DFT results

cyclo[C(CH₃)CH(O)CHCHCH]* + O* → cyclo[C(CH₃)CH(O)CHCCH]* + OH* on Ir(100) was studied in optB88-vdW//rev-vdW-DF2 (remark: not checked against measurements), where its reaction energy E_rxn, non-interacting separate adsorbates equals 0.33 eV.